- silver mercury sulfide (AgHgS) (space group Ima2): r2SCAN+D3(BJ) E_form -0.08 eV atom⁻¹
- barium strontium silver antimonide (BaSrAg2Sb2) (space group P-3m1): DFT-PBEsol E_form -0.78 eV atom⁻¹
- HfRhNiZn (space group I-4m2): DFT-r2SCAN E_form -0.64 eV atom⁻¹
- potassium mercury chloride (KHgCl3) (space group Pm-3m): DFT-PBEsol E_form -1.17 eV atom⁻¹; vs observed: KHgCl3 (phase not stated): formation enthalpy -671.1 kJ/mol
- Cd4S3Te (space group C2/m): DFT-PBEsol E_form -0.44 eV atom⁻¹
- Sr2Ti2Sb2OF2 (space group I4/mmm): r2SCAN+rVV10 E_form -2.50 eV atom⁻¹
- intermetallic CuPdAu7 (space group P-31c): DFT (LDA) (remark: doubtful: it includes the strain energy of another functional's geometry) E_form 0.01 eV atom⁻¹
- CaLa2PbO6 (space group R-3): MACE-MPA-0 (machine-learned potential) E_form -2.73 eV atom⁻¹